Task: estimate the DD-RSH-CAM result for RbNaI2O6 in Pm, No. 6.
Answer: theoretical minimum direct band gap 4.524 eV

Task: estimate the HSE06+D3 result for HfMo2O8 in P-3m1, No. 164 (-2.4% equibiaxial strain in (0001)).
Answer: theoretical bandgap energy 4.8 eV

Task: estimate the HSE06 hybrid DFT result for MgZn3Se2Te2 in Cm, No. 8.
Answer: theoretical minimum direct band gap 1.869 eV

Task: estimate the DFT (PBEsol) result for Ge5Si2C in Cmm2 (at 16 GPa) (remark: without LO-TO splitting).
Answer: highest phonon wavenumber at q = 0 (without LO–TO splitting) 705 cm⁻¹